Calculated properties

Mo$_{5}$Nb in Cmmm, (001) biaxial strain, ε$_{∥}$ = +2%, ε$_{⊥}$ = 0 by DFT-PBEsol -> mean nearest-neighbor separation 2.722 Å, minimum first-shell distance around Mo 2.706 Å, first-shell Mo bond distance (max.) 3.238 Å
Ga$_{2}$BiLaS$_{6}$ in P4/mmm, using the LaYGa$_{2}$S$_{6}$ cell parameters by DFT-PBEsol -> mean nearest-neighbor separation 2.528 Å, mean Bi-site bond distance (CN = 12) 3.295 Å